We ran rev-vdW-DF2 on HoPtAs [P63/mmc] (remark: 4f moments left out) and found that its net magnetization is 0.00 μ_B/atom.
When Cd4Na3 [Immm] is calculated with r2SCAN+rVV10, the net magnetization is 0.00 μ_B/atom.
When NdSbTe [P4/nmm] is calculated with r2SCAN+rVV10 (remark: 4f moments left out), the net magnetization is 0.00 μ_B/atom.
We ran r2SCANh on Ba7W4O19 [C2/m] and found that its net magnetization is 0.00 μ_B/atom.